Simulation summary

1. MgCdTe2 [P-4m2]: DFT-HSE06 (remark: doubtful: it includes the strain energy of another functional's geometry) energy of mixing from CdTe and MgTe in the F-43m structure 1.439 meV/atom
2. Mg3CdTe4 [P-43m]: DFT (LDA) (remark: doubtful: it includes the strain energy of another functional's geometry) energy of mixing from CdTe and MgTe in the F-43m structure 2.015 meV/atom